Simulation summary

With LAK on r2SCAN geometries, we obtain for an In atom (bonded to 6 O; to 5 O without the defect; 2.76 Å from the defect) at interstitial H (charge -1; as a hydroxyl; nearest metals In at 2.6 Å, In at 2.8 Å, In at 2.8 Å, In at 2.8 Å and In at 3.2 Å) in amorphous In-Zn mixed oxide with a molar In-to-Zn ratio of 2:1 (remark: such values missed their lab check, which had only other elements; a learned potential made the glass; it may ionize in a larger cell; metals trap two of the electrons, and in HSE06 such forms are almost never as stable as charge +1; includes a lasting rearrangement of the glass; the sign means little, as η is near 1) a ¹¹⁵In NQCC (C_Q) of -110 MHz.